Simulation summary

With r²SCAN+rVV10, we obtain for the reaction In-O + H2 → In-H + H-O of one molecule with one In-O bond in glassy In₂O₃ (activated complex, typical 2.24 Å In–O bond, attacked In bonded to 6 O, the O that leaves bonded to 4 In at 97°, 99° and 111° to the bond) (remark: a learned potential made the glass; reducing the cations instead may be far more favourable) an imaginary frequency ωi of the unstable mode in an otherwise rigid glass of 249 cm-1, a distance of the departing oxygen atom from the attacked indium atom of 3.21 angstrom, an In–H distance (attacked atom to the molecule's attacking atom) of 2.06 angstrom, a distance of the transferred hydrogen from the incoming molecule's attacking hydrogen of 0.82 angstrom and an O(leaving)–H(transferred) distance of 1.51 angstrom.
With r²SCAN+rVV10, we obtain for the reaction S-S + H2O → S-OH + H-S of one molecule with one S-S bond in amorphous GeS2 (at one 2.06 Å bond picked as typical, with the attacked S bonded to 1 S and 1 Ge, and the leaving S to 1 S and 1 Ge at an angle of 102° to the bond, at the transition state) (remark: a learned potential made the glass; the highest of 2 saddles) an imaginary frequency ωi of the unstable mode in an otherwise rigid glass of 255 cm-1, a distance between the attacked and leaving S atoms of 2.35 angstrom, a r(S_attacked–O_molecule) of 1.73 angstrom, a separation of the migrating hydrogen from the molecule-derived oxygen of 2.62 angstrom and a S(leaving)–H(transferred) distance of 1.36 angstrom.
Calculations on the reaction Hf-O + NH3 → Hf-NH2 + H-O of one molecule with one Hf-O bond in glassy HfAl₂O₅ (at one 1.95 Å bond picked for a low transition state, with the attacked Hf bonded to 6 O, and the leaving O to 1 Al and 1 Hf at an angle of 161° to the bond, at the transition state) with r²SCAN+rVV10 (remark: a learned potential made the glass; other bonds change too; the attacked bond doesn't fully break) yield an imaginary frequency ωi of the unstable mode in an otherwise rigid glass of 333 cm-1, a distance of the departing oxygen atom from the attacked hafnium atom of 2.14 angstrom, a r(Hf_attacked–N_molecule) of 2.52 angstrom, a separation of the migrating hydrogen from the molecule-derived nitrogen of 1.18 angstrom and an O(leaving)–H(transferred) distance of 1.32 angstrom.
Calculations on the reaction Si-O + H2O → Si-OH + H-O of one molecule with one Si-O bond in glassy TiSi₂O₆ (at one 1.64 Å bond picked for a low product, with the attacked Si bonded to 4 O, and the leaving O to 1 Si and 1 Ti at an angle of 140° to the bond, at the transition state) with r²SCAN+rVV10 (remark: a learned potential made the glass) yield an imaginary frequency ωi of the unstable mode in an otherwise rigid glass of 33 cm-1, a distance of the departing oxygen atom from the attacked silicon atom of 2.29 angstrom, a r(Si_attacked–O_molecule) of 1.73 angstrom, a separation of the migrating hydrogen from the molecule-derived oxygen of 0.98 angstrom and an O(leaving)–H(transferred) distance of 1.82 angstrom.